compound, space group, method, hole effective mass (harmonic mean over directions) [mₑ]
NaAlTe2, "P-3m1, #164", vdW-DF2, 0.423